Calculated properties

compound & space group & system & theory & remark & result \\
\hline
AlBP2 & Pmn21 & +2.25% uniaxial strain along [100] & HSE06 hybrid DFT & - & calculated Eg (direct) 1.349 eV \\
Ta₂NiAl₃ & R3̄m, #166 & - & PET-OMat-S (machine-learned potential) & - & shear modulus (VRH average) 114.2 GPa; isotropic Young's modulus in the Voigt–Reuss–Hill (VRH) scheme 279.2 GPa; second-order elastic constant C11 308.0 GPa; second-order elastic constant C12 72.61 GPa; second-order elastic constant C13 103.3 GPa; second-order elastic constant C33 338.0 GPa \\
Ag₂CdGeSeTe₃ & Cm, #8 & - & PET-MAD-S 1.6 (machine-learned potential) & without LO-TO splitting & ω_max(Γ) 235 cm-1 \\
Ba₂Sn₃O₈ & C2/m, #12 & - & SevenNet-l3i5 (machine-learned potential) & without LO-TO splitting & ω_max(Γ) 581 cm-1 \\